Crystal & Space group & Theory & Theoretical band gap [eV] \\
\hline
RuIrSi4 & R-3m & PBEsol & 0.0 \\